[DFT-PBE] CoNi₂Si₆ in Immm, Ge_Si (next to 2 Co and 2 Ni), dopant: Ge, 16.7%: density of states within about 0.4 eV of the Fermi level = 0.227 states/eV per atom
[DFT (LDA)] Mo₄IrPt₃ in Pmm2, Ta_Mo (site 4 of 4), dopant: Ta, 6.25% (remark: doubtful: the average over energy may be far from the value at the Fermi level itself, and can even change the other way): density of states within about 0.4 eV of the Fermi level = 0.634 states/eV per atom
[DFT-PBEsol] CoNiSi₄ in R3̄m, Si_Ni (q = 0), 24-atom supercell: density of states within about 0.4 eV of the Fermi level = 0.261 states/eV per atom
[DFT (r2SCAN)] Ti₂Fe₃Ga in P6₃/mmc (remark: doubtful): density of states within about 0.4 eV of the Fermi level = 0.558 states/eV per atom, spin polarisation near the Fermi level = 0.30 %, largest spin moment on one atom = 2.136 μB
[PBEsol+D3(BJ)] La₂Mg₅Cd₃ in C222: density of states within about 0.4 eV of the Fermi level = 0.724 states/eV per atom
[PBE+D3(BJ)] TiMoSe₂Te₂ in P6̄m2, (0001) biaxial strain ε∥ = -0.8%, ordered-cell indexing: density of states within about 0.4 eV of the Fermi level = 0.529 states/eV per atom
[vdW-DF-C09] TaMoS₃Se in P3m1, Mo_Ta (q = 0), 24-atom supercell: density of states within about 0.4 eV of the Fermi level = 0.298 states/eV per atom
[DFT-PBEsol] RuV₂WO₁₀ in Pmn2₁: density of states within about 0.4 eV of the Fermi level = 0.274 states/eV per atom